Calculated properties

amorphous In-Ga-Zn oxide (In:Ga:Zn = 3:1:1), O atom (bonded to 3 In and 1 Zn; 3.24 Å from the defect) at interstitial H (charge -1; as a hydroxyl; nearest metals Zn at 2.5 Å, Ga at 2.7 Å, In at 2.7 Å, Zn at 2.7 Å and In at 2.9 Å) | r2SCAN (remark: not checked against measurements; a learned potential made the glass; it may ionize in a larger cell; metals trap two of the electrons, and in HSE06 such forms are almost never as stable as charge +1; without the cell's charged background, about 0.2 eV higher per unit of positive charge; with the core hole its sign may differ) | initial-state contribution to the O 1s binding energy shift from the average over O atoms in the defect-free film -0.35 eV | initial-state contribution to the O 1s binding energy shift, referenced to the same atom with no defect present -0.24 eV
hydroxylated hexagonal La$_2$O$_3$(0001) with a surface OH concentration of 10.0 × 10¹⁴ cm⁻², surface O atom (bonded to H and 2 La, and to Hf of the adsorbate; 0.2 Å above the adsorbate-free surface's top heavy atom) beside the adsorbed product of the step O-Hf(NEtMe)3* + H2O → O-Hf(NEtMe)2(OH)* + HNEtMe (earlier: Hf(NEtMe)4 binds at O-H and loses NEtMe as HNEtMe), adsorption density 0.83 nm⁻² | PBEsol ΔSCF on r2SCAN+rVV10 geometries (remark: its lab check passed, but had no case like this; one of several forms of this termination; the surface is metastable, as it has a lower form; the substrate's O line converged slowly; the product may have lower forms; a little less sure, as it converged slowly) | ΔE$_B$(O 1s) relative to the substrate line 2.72 eV
substitutional La on the Ta site in amorphous TaB$_2$, mean value over the sites sampled | PBEsol on r2SCAN geometries (remark: not checked against measurements; a learned potential made the glass; some hops differ from the host atom's; only 2 sites gave a value; sites were chosen for an easy hop of the host's atom) | energy gained on bringing a Ta vacancy from far away to a neighbouring site 0.60 eV
amorphous mixed oxide of indium, gallium and zinc in the atomic proportions 2:1:1, Ga atom (with a share of the trapped electrons; neighbours O at 1.84, 1.96 and 2.04 Å; nearest metal In at 2.66 Å; 1.62 Å from the defect) at an O vacancy with one H 3.4 Å away (charge -1; as H on metal; the missing O was bonded to 3 In and 1 Zn; the metals nearest to the vacant site are Ga at 1.6 Å, In at 1.7 Å, In at 2.4 Å, Zn at 3.0 Å and In at 3.6 Å) | r2SCAN (remark: such values missed their lab check; a learned potential made the glass; metals trap two of the electrons, and in HSE06 such forms are almost never as stable as charge +1) | ⁷¹Ga C_Q -25.3 MHz | quadrupole asymmetry parameter η 0.78
a free-standing (101) film of 6 cation layers cut from tetragonal (P42/nmc) Hf0.5Zr0.5O2, indexed on a 3.6 × 3.6 × 5.2 Å cell, Hf and Zr in alternate planes, bare, doped with 1 Y for Hf and 1 interstitial H per 45 Å² cell, dopants in the second cation layer | r2SCAN on r2SCAN+rVV10 geometries (remark: not checked against measurements; the doped film is only metastable) | energy of solution with bixbyite Y$_2$O$_3$ and H$_2$O as reactants and monoclinic HfO$_2$ as product -0.266 eV per Y | change in vacuum-level discontinuity on dopant incorporation (surface near the dopants minus remote surface) 0.03 eV
beta-N$_4$Si$_3$ (space group P6$_3$/m), Si-site Pb, charge -1, spin 1/2, about Cs symmetry, nucleus: N with 2 Si at 1.66 Å and 1 Pb at 2.13 Å, 2.13 Å from the atom with the most spin | HSE06 (remark: this charge is never the stable one) | principal component of A(¹⁴N) with the smallest absolute value 31.3 MHz | intermediate-magnitude principal value of the ¹⁴N hyperfine tensor 31.3 MHz | largest-magnitude principal component of the nitrogen-14 hyperfine interaction 46.6 MHz | core polarisation term of the ¹⁴N isotropic HFCC -4.48 MHz
interstitial H near the interface of HfSiO4 on Si(001), 4.1 Å into the amorphous HfSiO4 from interface 2, the lower (001) face of Si against HfSiO4, bonded to 1 O at charge +1, bonded to 1 Hf + 1 Si at charge -1 | HSE06 (remark: one site in one model; shallow levels aren't counted; includes a wider rearrangement of the stack) | stable charge state throughout the Si band gap 1 e
Al$_2$MgO$_4$ spinel (space group Fd$\bar{3}$m), Al-site Mn | r2SCAN with HSE06 band edges (remark: a further charge may be stable; this method missed its lab check) | max. stable charge state q 1 e | lowest stable defect charge state -1 e
initially unpassivated gold (111) surface with oxygen adsorbed to an areal density of 27.5 atoms/nm², reaction 1/2 O2(g) → O(surface), surface unit cell of 0.87 nm² | r2SCAN+rVV10 (remark: this method missed its lab check; a rebuilt layer, which a real surface needn't reach) | coverage-averaged reaction energy, 0 → this coverage -0.14 eV | interval-averaged reaction energy (coverage from 20.6/nm² to the current coverage) -0.01 eV
H loss from Si$_2$H$_6$* to form SiH$_3$SiH$_2$* and H* on the Si-terminated (112) facet of tetragonal-phase WSi$_2$ already carrying 9.6 Si adatoms per nm², 1.24 nm² surface supercell | harmonic transition-state theory on rev-vdW-DF2 (remark: this method missed its lab check on clean surfaces' barriers; the surface itself rearranges) | log10(k$_f$/s⁻¹) at 200 °C 9.3 | log10(k$_f$/s⁻¹) at 300 °C 9.7 | log10(k$_f$/s⁻¹) at 400 °C 10.0 | log10(k$_{rev}$/s⁻¹) at 300 °C, per site at unit coverages 4.1 | log10 of the reaction probability per incident gas molecule at 300 °C -0.3
reaction Ru(Me-amd)2(CO)2* → Ru(CH3NC(CH3)NCH2)(Me-amd)(CO)2* + H* on Ru(10-15) precovered with 5.9 O per nm², 1.69 nm² cell, Me-amd: N,N'-dimethylacetamidinate | RPBE//rev-vdW-DF2 (remark: the layer rearranges into a higher form than its reference, and a lower one may exist; the search may have missed a lower arrangement of the layer) | E$_{TS}$ − E(gas-phase reactant) 1.45 eV
amorphous Ga-Zn-O with Ga:Zn = 1:2, O atom (bonded to 1 Ga and 3 Zn; to 1 Ga and 2 Zn without the defect; 3.33 Å from the defect) at an O vacancy holding one H (charge -1; as H on metal; the missing O was bonded to 1 Ga and 2 Zn; nearest metals Zn at 1.5 Å, Ga at 1.6 Å, Zn at 1.9 Å, Ga at 3.2 Å and Zn at 3.2 Å) | r2SCAN (remark: not checked against measurements; a learned potential made the glass; metals trap two of the electrons, and in HSE06 such forms are almost never as stable as charge +1; without the cell's charged background, about 0.2 eV higher per unit of positive charge; with the core hole its sign may differ) | initial-state contribution to the O 1s binding energy shift from the average over O atoms in the defect-free film -0.10 eV | initial-state contribution to the O 1s binding energy shift, referenced to the same atom with no defect present -0.31 eV
unpassivated InP(110) surface, reaction H2 → H* + H* (dissociative adsorption), surface cell area 1.47 nm² | transition-state theory on ωB97M-V//r2SCAN+rVV10 (remark: r2SCAN+rVV10 missed its lab check on barriers) | log₁₀ of the rate of crossing the barrier from the gas, per free site, in s⁻¹, at p = 1 Torr and T = 100 °C -16.8 | log₁₀ of the rate of crossing the barrier from the gas, per free site, in s⁻¹, at p = 1 Torr and T = 200 °C -12.4 | log₁₀ of the rate of crossing the barrier from the gas, per free site, in s⁻¹, at p = 1 Torr and T = 300 °C -9.5 | log₁₀ of the rate of crossing the barrier from the gas, per free site, in s⁻¹, at p = 1 Torr and T = 400 °C -7.5
wurtzite GaN, Ga-site Ca next to a Li interstitial defect, charge +1, spin 1/2, about Cs symmetry, nucleus: Ga with 4 N at 1.91 to 2.00 Å, 2.0 Å from the atom with the most spin | r2SCAN on HSE06 geometries (remark: the isotropic part lacks core polarization; in a test radical the isotropic part was over 25% off the all-electron value) | Fermi contact term for ⁶⁹Ga -68.2 MHz | b(⁶⁹Ga) (axial hf term, A∥ = a + 2b) -2.58 MHz
gaseous InCl2(OSiMe3), name: dichloro(trimethylsiloxo)indium | binary-encounter-Bethe (BEB) theory on G0W0 levels//ωB97X-D3(BJ) (remark: not checked against measurements) | Maxwell-averaged electron ionisation rate coefficient ⟨σv⟩ at T$_e$ = 2 eV 4.1e-16 m³/s | Maxwell-averaged electron ionisation rate coefficient ⟨σv⟩ at T$_e$ = 3 eV 4.1e-15 m³/s | Maxwell-averaged electron ionisation rate coefficient ⟨σv⟩ at T$_e$ = 5 eV 3e-14 m³/s | Maxwell-averaged electron ionisation rate coefficient ⟨σv⟩ at T$_e$ = 10 eV 1.7e-13 m³/s
the third transition state in the aqueous cleavage of the Si-N bond of Si(NH2)3-NH2 (a cluster model of silicon nitride) by OH⁻, 4 further explicit waters, etchant at 1 mol/L, associative path; at this point: Si-N breaks | B3LYP-D4/C-PCM | Si-N bond distance (bond to the leaving group) 2.400 Å | imaginary-mode frequency ν$_i$ (magnitude) 127 cm-1
(Mg, Si) co-doped layered hexagonal GaN with 8.33% Mg and 8.33% Si on the cation sites, layers held flat, in-plane lattice fixed to that of wurtzite (0001) at -2% biaxial strain, one Ga$_{40}$Mg$_4$Si$_4$N$_{48}$ special quasirandom structure | r2SCAN+rVV10 | mean Bader charge on Ga atoms 1.68 e | mean Bader charge on Mg atoms 1.70 e | mean Bader charge on Si atoms 3.15 e | mean Bader charge on N atoms -1.81 e
SiC (space group F-43m), Sn on Si's site at the Si core of the 90° Shockley partial, Burgers vector 1/6⟨112⟩, line along ⟨110⟩, glide plane (111), core structure: glide set, with the double-period reconstruction, one defect per 12.3 Å of line | HSE06 on r2SCAN geometries (remark: the same calculation in r2SCAN missed its lab check in Si) | defect–dislocation binding energy at E$_F$ = E$_V$ + 0.64 eV, positive for attraction 0.92 eV | defect–dislocation binding energy at E$_F$ = E$_V$ + 2.23 eV, positive for attraction 0.92 eV
tetragonal (P42/nmc) Hf0.5Zr0.5O2 with Al on 6.25% of the cation sites, Ti on 3.12% of the cation sites and compensating vacancies on 1.56% of the O sites, stress-free, one quasi-random Zr15Hf14Al2TiO63 cell | r2SCAN (remark: the same calculation in r2SCAN+rVV10 missed its lab check; the tetragonal cell is distorted, and is tetragonal only on average) | ΔE relative to the polar Pca2_1 phase -11.6 meV per formula unit
α-Al$_2$O$_3$ (space group R$\bar{3}$c), Al-site Os, charge -2, spin 1/2, about C1 symmetry, nucleus: Al with 6 O at 1.79 to 2.15 Å, 2.59 Å from the atom with the most spin | HSE06 (remark: this charge is never the stable one; the isotropic part lacks core polarization) | ²⁷Al Fermi contact coupling A$_{iso}$ 26.7 MHz | ²⁷Al dipolar hyperfine coupling b (A$_∥$ = a$_{iso}$ + 2b) 2.62 MHz
amorphous In-Ga-O with In:Ga = 1:1, O atom (bonded to 2 In and 1 Ga; 3.86 Å from the defect) at an O vacancy (charge +2; the missing O was bonded to 1 In and 3 Ga; nearest metals Ga at 2.2 Å, Ga at 2.3 Å, Ga at 2.3 Å, In at 2.7 Å and Ga at 3.0 Å) | r2SCAN (remark: such values missed their lab check; a learned potential made the glass) | C_Q(¹⁷O) 4.77 MHz | quadrupole asymmetry parameter η 0.48
hydroxylated (101) surface of α-cristobalite SiO$_2$, 4.9 OH nm⁻², all single silanols, reaction O-Ni(acac)* + H2 → O-NiH* + Hacac (co-reactant's ligand exchange; following O-H* + Ni(acac)2 → O-Ni(acac)* + Hacac; the grafted Ni is bonded to one O and one OH of the surface), surface cell area 1.63 nm² | ωB97M-V//r2SCAN+rVV10 (remark: r2SCAN+rVV10 missed its lab check on barriers) | ΔE‡ (from the adsorbed state) 1.56 eV | transition-state energy relative to the separated reactants 1.46 eV | reverse barrier from the adsorbed products 0.35 eV | overall reaction barrier, maximum energy rise from any state to a subsequent state, including product desorption 2.15 eV
wurtzite AlN with Si on 2.08% of the cation sites and C on 2.08% of the anion sites, fully relaxed, single Al$_{47}$SiCN$_{47}$ SQS | HSE06 on r2SCAN+rVV10 geometries (remark: this method missed its lab check) | calculated E$_{gap}$ (counting any defect levels) 5.11 eV
diffusion of the pair of substitutional Cu and a vacancy on Al sites along the Σ5 (310)[001] symmetric tilt grain boundary in CsCl-type IrAl | r2SCAN (remark: not checked against measurements) | segregation energy relative to the same defect in bulk IrAl (negative = favourable) 0.63 eV